Simulation summary

Formula & Symmetry & Functional & Total magnetic moment per atom [Bohr magnetons per atom] \\
\hline
Ti3O5 & P21/c & r²SCAN+U & 0.12 \\